First-principles data

Formula & System & Functional & Remark & Relative energy with respect to the wurtzite phase [meV per formula unit] \\
\hline
Zn+Hf co-substituted rocksalt AlN (cation-site fractions: 4.17% Zn, 4.17% Hf) & stress-free, one quasi-random Al44Zn2Hf2N48 cell & DFT (LDA) & the same calculation in r2SCAN+rVV10 missed its lab check & 207.7 \\
Gd-doped layered hexagonal Al$_{0.83}$Sc$_{0.17}$N (4.17% of cation sites, layers held flat) & stress-free, one quasi-random Al38Sc8Gd2N48 cell & r2SCAN+rVV10 & not checked against measurements & 173.1 \\
layered hexagonal Al$_{0.75}$Sc$_{0.25}$N co-doped with 4.17 cat% Ca and 4.17 cat% Zr, held flat & stress-free, one quasi-random Al32Sc12Zr2Ca2N48 cell & r2SCAN+rVV10 & not checked against measurements & 98.0 \\
zinc blende AlN with Zn on 12.5% of the cation sites and Si on 12.5% of the cation sites & stress-free, one quasi-random Al36Zn6Si6N48 cell & DFT (LDA) & not checked against measurements & -14.9 \\
zinc blende Al0.75Sc0.25N with La on 16.7% of the cation sites & stress-free, one quasi-random Al28Sc12La8N48 cell & r2SCAN+rVV10 & not checked against measurements & 79.7 \\
layered hexagonal (held flat) GaN with Sc on 25% of the cation sites & stress-free, one quasi-random Ga36Sc12N48 cell & r2SCAN+rVV10 & not checked against measurements & 268.2 \\
rock-salt GaN doped with 8.33 at.% Y (cation basis) & stress-free, one quasi-random Ga44Y4N48 cell & DFT-PBEsol & the same calculation in r2SCAN+rVV10 missed its lab check & 707.4 \\
rock salt AlN with Ca on 33.3% of the cation sites and Ta on 16.7% of the cation sites & stress-free, one quasi-random Al24Ca16Ta8N48 cell & HSE06 on r2SCAN+rVV10 geometries & the same calculation in r2SCAN+rVV10 missed its lab check & 71.6 \\
zinc-blende-type Al$_{0.67}$Sc$_{0.33}$N alloyed with Lu at a cation fraction of 2.08% & stress-free, one quasi-random Al31Sc16LuN48 cell & r2SCAN+rVV10 & not checked against measurements & 110.4 \\
zinc blende GaN with B on 4.17% of the cation sites & stress-free, one quasi-random Ga46B2N48 cell & DFT (LDA) & not checked against measurements & 8.0 \\
rock salt AlN with Mg on 8.33% of the cation sites and Ti on 8.33% of the cation sites & stress-free, one quasi-random Al40Mg4Ti4N48 cell & DFT-r2SCAN & the same calculation in r2SCAN+rVV10 missed its lab check & 230.8 \\
Ge-doped zinc-blende Al$_{0.67}$Sc$_{0.33}$N (6.25% of cation sites) with 2.08% compensating cation vacancies & stress-free, one quasi-random Al28Sc16Ge3N48 cell & r2SCAN+rVV10 & not checked against measurements & 101.8 \\